crystal; system; theory; remark; result
Zn2SnO4 (P4122) with H/(H+O) = 1.56% (7.7×10²⁰ cm⁻³); neutral dopants in a periodic cell, adjacent to 3 Zn and 1 Sn, pure-host r2SCAN lattice, point group 1 at the site, spin-orbit coupling excluded; TASK on r2SCAN geometries; the same calculation in HSE06 missed its lab check; "theoretical band gap change of the undoped host at the same electron concentration in a jellium background -0.028 eV; optical band gap widening (undoped host, same electron concentration, jellium background) 0.858 eV; optical effective mass m*_opt of the dopant-free host with as many extra electrons and a uniform neutralizing background 0.414 m₀; unscreened plasma frequency of the undoped host with the same number of electrons in a jellium background 1.60 eV"
one Ta adatom at the A step of Ni(111), the step with a square microfacet; -; transition-state theory on RPBE; "the same calculation in r2SCAN+rVV10 missed its lab check on barriers; the adatom is metastable, as it's lower once it enters or rearranges the surface"; "k_edge per path for hopping along the step foot (T = 25 °C) 130000 s⁻¹; k_edge per path for hopping along the step foot (T = 100 °C) 3.7e+06 s⁻¹; k_edge per path for hopping along the step foot (T = 250 °C) 1.7e+08 s⁻¹; k_edge per path for hopping along the step foot (T = 400 °C) 1.5e+09 s⁻¹"
gaseous PH2(SH); name: (sulfanyl)phosphine; binary-encounter-Bethe (BEB) theory on Hartree-Fock orbitals with an ωB97M-V threshold; this method missed its lab check; maximum total electron-impact ionization cross section 8.47 Å²
amorphous phase of TiSi2O6; one CH4 molecule, at one cell's bottleneck, in a ring of 1 Ti, 7 Si and 8 O atoms, centred 1.74 Å from the nearest atom of the undisturbed glass, closest contact H to O 2.19 Å, at the transition state; r2SCAN+rVV10; a learned potential made the glass; "sum of the net Bader charges of the molecule's atoms 0.01 e; greatest distance between bonded atoms of the molecule 1.089 Å; max. glass-atom displacement 1.15 Å; glass strain energy 0.78 eV"
β-SiC; Pt-for-C substitution, charge state +1, 1 unpaired electron; r2SCAN + T-matrix; "not checked against measurements; the defect's scattering is probably a little low; a charged defect's resonance can depend on the cell's size; leaves out scattering by the defect's spin or reorientation"; lowest phonon scattering resonance frequency (sharp or broad) from phase-shift analysis 2.6 THz
RuHCl3* + H* → RuCl3* + H2* on RuAl(110) (Al/Ru termination); -; optB88-vdW//rev-vdW-DF2; "the same calculation in rev-vdW-DF2 missed its lab check; the path's real top is probably higher; probably too high; only an estimate, as no saddle converged"; activation energy relative to the separately adsorbed reactants 0.84 eV
gas-phase ligand-exchange reaction TaHF4 + AlH3 → TaH2F3 + AlH2F; -; PBE0-D3(BJ)//ωB97X-D3(BJ); not checked against measurements; heat of reaction ΔH at 298 K -0.5 kJ mol⁻¹
initially adsorbate-free Cu(111) slab with F added at an areal density of 4.6 nm⁻²; recoil ejection of Cu from the surface, θ = 0° kick along the outward normal to Cu, 5.57 eV, anchored by 9 Cu-Cu and 1 Cu-F bonds, 1.45 Å below the highest atom, 0.66 nm² cell, 0 K, single trajectory; r2SCAN molecular dynamics; may be off, as the trajectory didn't conserve energy well; "restoring force F acting on the recoiling Cu atom at 126.94 fs 0.64 eV/Å; restoring force F acting on the recoiling Cu atom at 162.9 fs 0.26 eV/Å"